| Crystal | Symmetry | Case | Functional | Remark | Result |
|---|---|---|---|---|---|
| tetragonal rutile SnO2 | - | Ni on the Sn site, net spin moment: 1 μB for charge +1, 0 μB for charge 0 | HISS | such values missed their lab check | E_em^vert (e⁻ capture, initial q = +1) 1.81 eV; optical ionization energy (vertical) for hole detrapping from charge +1 2.24 eV |
| alpha-quartz SiO2 | P3221 | Ge on Si's site next to a vacancy of O, net spin 1 μB at charge +1 and 0 μB at charge 0, in a metastable form at charge 0 | HISS | one charge is never the lowest (negative U); such values missed their lab check | E_em^vert (e⁻ capture, initial q = +1) 3.09 eV; vertical photoionization energy for electron emission from charge state 0 6.28 eV; classical (Franck-Condon) emission energy for radiative hole capture at charge 0 2.70 eV; optical ionization energy (vertical) for hole detrapping from charge +1 5.89 eV |